First-principles data

crystal & space group & method & E$_{f}$ [eV atom⁻¹] \\
\hline
In$_{3}$Ag$_{3}$Te$_{5}$Se & Cm & PBEsol & -0.19 \\
Ga4AlP2Sb3 & R3m & LDA & -0.22 \\